Ga4AlPAs4 (R3m); TM (remark: doubtful: it includes the strain energy of another functional's geometry); energy of formation -0.33 eV/atom
Sc2N (R-3m); PET-OMat-S (machine-learned potential); energy of formation -1.30 eV/atom
MgHg3ZnTe5 (R3m); r²SCAN+D3(BJ)-ATM; energy of formation -0.41 eV/atom
NaMg2InSe2S2 (Fmm2); PBEsol+SOC (remark: doubtful: it includes the strain energy of another functional's geometry); energy of formation -1.04 eV/atom
VMoO5 (P4/n); HSE06+D3(BJ); energy of formation -2.15 eV/atom
CoFe2Cu2 (P2/m); MS-B86bl (remark: doubtful: it includes the strain energy of another functional's geometry); energy of formation 0.09 eV/atom
Cd2HgZn3Te6 (P3m1); DFT-PBEsol; energy of formation -0.33 eV/atom
TiGe2O6 (P-31m); SevenNet-0 (machine-learned potential); energy of formation -2.07 eV/atom